Q: What does r2SCAN+U give for Ba3MnHf2O9 in P-3m1, no. 164?
A: The B/G is 1.51, the longitudinal speed of sound is 6.36 km s⁻¹, the shear wave velocity is 3.77 km s⁻¹, the average sound velocity is 4.18 km s⁻¹, the Debye characteristic temperature is 521 K and the κ_ph,min is 1.4 W/(m K).

Q: What does r2SCAN give for InMo3Se3 in P63/m?
A: The lightness in the CIE L*a*b* color space is 74, the a* is -2, the yellowness (b*) is 1 and the CIE 1976 a,b chroma is 3.

Task: estimate the r2SCAN+rVV10 shifted to the HSE06 gap result for CH8CuN2O5P2 in C2/c, no. 15.
Answer: lowest photon energy with direct absorption coefficient α_dir ≥ 1 μm⁻¹ 4.20 eV, computed absorption edge offset above E_g 0.16 eV, lowest photon energy with direct absorption coefficient α_dir ≥ 10 μm⁻¹ 6.13 eV, absorption coefficient at 589 nm from direct transitions 0.00 per μm and η_max of an ideal 0.5 μm thick solar cell (direct transitions only) 0.0 %

Q: What does r2SCAN give for NiRu4Ir5 in P4/mmm?
A: The g(E_F) is 0.97 per eV per atom.

Q: What does r2SCAN give for La3Ga2Ge4 in C2/m, no. 12?
A: The g(E_F) is 0.38 per eV per atom.

Task: estimate the HSE06 result for K2Se2O7 in C2/c, no. 15.
Answer: computed energy gap 5.35 eV

Q: What does r2SCAN give for SrPd9As2 in I4_1/amd, no. 141?
A: The average Sr Bader charge is 1.47 e, the average Pd Bader charge is -0.19 e and the average As Bader charge is 0.13 e.

Q: What does r2SCAN+rVV10 give for C24H20N2O6 in P-1?
A: The rigidity modulus is 5.7 GPa, the elastic modulus (E) is 15.0 GPa, the negative ratio of transverse to axial strain is 0.31, the mass per unit volume is 1.51 g/cc, the bulk modulus B is 12.5 GPa and the A^U is 5.8.

Task: estimate the r2SCAN+rVV10 result for Rb4NaCuO2Se in P4/mmm, no. 123.
Answer: average Rb Bader charge 0.76 e, average Na Bader charge 0.86 e, average Cu Bader charge 0.32 e, average O Bader charge -1.36 e and average Se Bader charge -1.50 e

Task: estimate the r2SCAN+rVV10 result for La4SnSbTe2 in P2/m, no. 10.
Answer: atomic volume 34.6 Å^3/atom

Q: What does r2SCAN+rVV10 give for Li2SnSe3 in Cc?
A: The electron DOS effective mass is 0.37 m₀, the 300 K effective density of conduction-band states N_C is 5.7e+18 cm^-3, the energy of the next conduction band above the lowest one is 0.60 eV, the effective mass of a hole (m*_h) is 0.99 m₀, the effective hole mass for density of states calculations is 1.5 m₀ and the hole effective density of states (Nv) at 300 K is 4.4e+19 cm^-3.

Q: What does r2SCAN+rVV10 give for K2Pa2Te5 in Cmce, no. 64?
A: The shortest Pa–Te bond length is 3.13 angstrom and the shortest K–Te bond length is 3.46 angstrom.

Task: estimate the r2SCAN result for YMg11In in C2/m, no. 12.
Answer: bulk modulus B_0 43 GPa

Task: estimate the r2SCAN result for ordered Mg0.5Zn1.5Ir in Cmmm, no. 65.
Answer: computed energy gap 0.00 eV

Q: What does r2SCAN give for Pd6PtAu2 in C2/m?
A: The enthalpy of formation is -0.04 eV atom⁻¹.

Task: estimate the r2SCAN result for ordered AgTe0.5S0.5 in P1, no. 1.
Answer: 4d orbital population per Ag atom (occupied states) 9.9, occupied Ag 4d band center relative to the valence band maximum -4.15 eV, 5s orbital population per Te atom (occupied states) 1.9, occupied Te 5s band center relative to the valence band maximum -11.42 eV, 5p orbital population per Te atom (occupied states) 4.2 and occupied Te 5p band center relative to the valence band maximum -3.25 eV